TiRu [Pm-3m, cubic], tantalum diffusing by the vacancy mechanism, replacing titanium, with a titanium-site vacancy as its partner; PBEsol on r²SCAN geometries (remark: the same calculation in r2SCAN missed its lab check); E_a for diffusion at constant c_v: 3.24 eV